Computed values

Calculations on Sb substituting for Sn (site 2 of 2) in HfNbSn2S8 (P3m1) (1 in 6) with rVV10 yield an energy of substitution of 0.95 eV. With DFT-LDA, we obtain for Hg_i^0 in Cd2 Hg1 S6 Zn3 (Pm, No. 6) (vs. pure elements, 24 atoms/cell) (remark: doubtful: it includes the strain energy of another functional's geometry) an E_form of 2.09 eV. Calculations on a two-dimensional (2D) nanosheet of Hf1 Pt1 Se6 Sn1 (R3, No. 146) (layer count 3) with r2SCAN+rVV10 yield an E_vac − E_VBM of 6.06 eV. With DFT (PBEsol), we obtain for a neutral In-on-Au antisite in Au3In (Pm-3m) (32-atom cell) (remark: doubtful) a DOS within ~0.4 eV of EF of 0.340 states/eV per atom. Calculations on the (110) surface of Zr2Ti2CrN5 (I4mm) (8.7 Å film) with DFT (PBEsol) (remark: not the ground state) yield a DOS within ~0.2 eV of EF of 0.358 states/eV per atom, a spin polarisation in the vicinity of the Fermi level of -11.01 % and a maximum atom-resolved spin moment of 2.583 μ_B. Calculations on Au_Ag (14-fold site) in Ag3 La4 Pd1 (P4/mmm, No. 123) (1 out of 12) with r2SCAN meta-GGA yield a unit-cell edge length a of 3.764 Å, a lattice constant c of 15.18 Å, a ⟨dNN⟩ (dopant site, 14-fold coordination) of 3.510 Å and a per-atom volume change ΔV/V0 of -0.280 %. Calculations on the (11-20) surface of Ba1 Bi1 O6 Rh1 (P312, No. 149) (5.4-Å-thick slab) with BEEF-vdW yield a total magnetic moment per atom of 0.00 μ_B/atom. Calculations on the (10-11) surface of In4 Ir1 Rh2 (R-3m, No. 166) (7.7-Å-thick slab) with SCAN+rVV10 (remark: doubtful: it includes the strain energy of another functional's geometry) yield a surface energy σ of 1.54 J m-2. With rVV10, we obtain for Cl substituting for Te (site 3 of 4) in WMo2VTe8 (Pmm2) (1 in 16) a DOS within ~0.4 eV of EF of 0.367 states/eV per atom, a net μ_spin per cell of 0.000 μ_B and a maximum atom-resolved spin moment of 0.000 μ_B. With r2SCAN meta-GGA, we obtain for the (10-10) surface of Cu4 Mg3 Zr1 (R-3m, No. 166) (3.8-Å-thick slab) an average nearest-neighbor distance ⟨dNN⟩ of 2.554 Å, a height difference between the highest and lowest nuclei in the film of 3.018 Å and a closest atom–atom distance of 2.478 Å. Calculations on Li_Ge in Ge1 La2 Mg1 O6 (R-3, No. 148) (1 out of 4) with HLE16 yield a net μ_spin per cell of 2.999 μ_B and a maximum atom-resolved spin moment of 0.451 μ_B. Calculations on Zr_Hf^0 (site 2 of 2) in Hf3 S8 Te2 Zr2 (P-3m1, No. 164) (vs. pure elements, 45 atoms/cell) with PET-OMat-S (machine-learned potential) (remark: doubtful: it includes the strain energy of another functional's geometry) yield an E_form of 0.06 eV.